Task: estimate the r2SCAN+rVV10 result for a P atom (bonded to 3 O and C) of intact adsorbed BuPO3H2 on bare (111)-oriented copper surface (adsorbate coverage of 0.67 per nm²).
Answer: shortest P-O bond distance 1.49 Å, longest P-O bond distance 1.58 Å, phosphorus–carbon bond length 1.78 Å and Δz above the uppermost heavy atom of the adsorbate-free surface 3.2 Å